Calculated properties

PET-OMat-S (machine-learned potential) gives PtNiSi2 (P4mm) a lowest optical-branch frequency at the BZ center (negative for an imaginary mode) of 119.3 cm⁻¹. CHGNet 0.3.0 (machine-learned potential) gives spinel tricobalt tetroxide a lowest optical-branch frequency at the BZ center (negative for an imaginary mode) of 121.1 cm⁻¹. DFT-PBEsol gives ZrTiCo$_{2}$As$_{2}$ (No. 115) a lowest optical-branch frequency at the BZ center (negative for an imaginary mode) of 141.8 cm⁻¹, an average high-frequency dielectric constant of 18.73 and a long-wavelength refractive index n$_{∞}$ averaged over polarisation directions of 4.328. SevenNet-0 (machine-learned potential) gives Sc$_{2}$Os$_{2}$O$_{7}$ (No. 227) a lowest optical-branch frequency at the BZ center (negative for an imaginary mode) of 84.10 cm⁻¹. GFN1-xTB (tight binding) gives a sheet of carbon (both in-plane lattice constants changed by +0.8%) a lowest optical-branch frequency at the BZ center (negative for an imaginary mode) of 776.3 cm⁻¹. SevenNet-l3i5 (machine-learned potential) predicts that Li$_{2}$BiAsF$_{12}$ (No. 2) has a lowest optical-branch frequency at the BZ center (negative for an imaginary mode) of 53.21 cm⁻¹. In experiments on unstrained BaS (rock-salt, Fm-3m), the electronic permittivity is 4.64. DFT-PBEsol gives B1 barium sulfide (+1.5% biaxial strain parallel to (001)) a lowest optical-branch frequency at the BZ center (negative for an imaginary mode) of 128.3 cm⁻¹ and an average high-frequency dielectric constant of 4.992. As measured, unstrained BaTiO3 (P4mm) has an electronic permittivity of 5.76 (square of refractive index) and a refractive index of 2.4 (average). DFT-PBEsol gives tetragonal BTO (No. 99) (-1% biaxial strain parallel to (100)) a lowest optical-branch frequency at the BZ center (negative for an imaginary mode) of -162.2 cm⁻¹, an average high-frequency dielectric constant of 6.320 and a long-wavelength refractive index n$_{∞}$ averaged over polarisation directions of 2.514. PET-OMAD-S (machine-learned potential) gives Pb$_{2}$TeS (No. 123) (shear strain of +1.8% between the [110] and [001] directions) a lowest optical-branch frequency at the BZ center (negative for an imaginary mode) of -77.35 cm⁻¹. SevenNet-0+D3(BJ) (machine-learned potential) gives Cu$_{2}$InAlO$_{4}$ (No. 164) a lowest optical-branch frequency at the BZ center (negative for an imaginary mode) of 36.48 cm⁻¹. EAM (force field) predicts that FeCoNi (No. 107) has a lowest optical-branch frequency at the BZ center (negative for an imaginary mode) of 180.3 cm⁻¹. MACE-MPA-0 (machine-learned potential) predicts that FeCoNi$_{6}$ (No. 123) has a lowest optical-branch frequency at the BZ center (negative for an imaginary mode) of 148.2 cm⁻¹. DFT-PBE predicts that alpha-magnesium (-1.2% biaxial strain parallel to (11$\bar{2}$0)) has a lowest optical-branch frequency at the BZ center (negative for an imaginary mode) of 137.6 cm⁻¹. PET-OMAD-S (machine-learned potential) gives HfTiWSi$_{6}$ (No. 3) a lowest optical-branch frequency at the BZ center (negative for an imaginary mode) of 113.2 cm⁻¹. PET-OMat-S (machine-learned potential) gives rutile tin dioxide (No. 136) (-3% strain along the [001] axis, no transverse cell relaxation) a lowest optical-branch frequency at the BZ center (negative for an imaginary mode) of -89.18 cm⁻¹. PET-MAD-S 1.6 (machine-learned potential) gives RuCuAl (No. 216) (+3% biaxial strain parallel to (111)) a lowest optical-branch frequency at the BZ center (negative for an imaginary mode) of 196.3 cm⁻¹. PET-OMAD-S (machine-learned potential) predicts that CaCd$_{2}$Sb$_{2}$ (No. 164) has a lowest optical-branch frequency at the BZ center (negative for an imaginary mode) of 44.82 cm⁻¹. PET-MAD-S 1.6 (machine-learned potential) gives SnAl2 (P-3m1) a lowest optical-branch frequency at the BZ center (negative for an imaginary mode) of 51.99 cm⁻¹. r2SCAN+rVV10 predicts that β-tin monoselenide (+1.6% biaxial strain parallel to (010)) has a lowest optical-branch frequency at the BZ center (negative for an imaginary mode) of -72.27 cm⁻¹. DFT-PBE gives LiFeN (No. 186) (uniaxial strain ε = +1.5% along [0001]) a lowest optical-branch frequency at the BZ center (negative for an imaginary mode) of 55.97 cm⁻¹. MACE-MPA-0 (machine-learned potential) gives ZrMoN$_{2}$ (No. 187) (remark: doubtful: it relaxed to a cell whose proportions differ from the given one's by over 8%) a lowest optical-branch frequency at the BZ center (negative for an imaginary mode) of -87.67 cm⁻¹. DFT-PBE predicts that ZrSiC$_{2}$ (No. 186) has a lowest optical-branch frequency at the BZ center (negative for an imaginary mode) of 15.27 cm⁻¹. PET-OMAD-S+D3(BJ) (machine-learned potential) predicts that HfSSe (No. 156) (uniaxial strain ε = -0.75% along [1$\bar{1}$00]) has a lowest optical-branch frequency at the BZ center (negative for an imaginary mode) of 114.2 cm⁻¹. SevenNet-l3i5 (machine-learned potential) predicts that Mg$_{7}$S$_{3}$Se$_{2}$Te$_{2}$ (No. 44) has a lowest optical-branch frequency at the BZ center (negative for an imaginary mode) of 36.75 cm⁻¹.